Computed values

At the PBEsol on rescaled r2SCAN geometries level, cleavage through a sheet of Zn on Mo sites in the (100) plane of Mo [Im-3m] (2.52 Zn per nm² or 1 per 4 primitive cells of the plane, neutral cell, cut between atomic planes 1.58 Å apart) (remark: not checked against measurements; may be of another magnetic state) shows a change in the rigid work of separation per Zn atom (from the pure crystal's) of -2.07 eV, a peak traction (in rigid separation, estimated at r2SCAN's peak opening) of 39.1 GPa and a relative change in the peak traction (from the pure crystal's, estimated at r2SCAN's peak opening) of -7.5 %.